Calculated properties

| Compound | Space group | Method | net magnetic moment μ [μB per atom] |
|---|---|---|---|
| Ni3RhCu2 | C2/c | DFT-r2SCAN | 0.4 |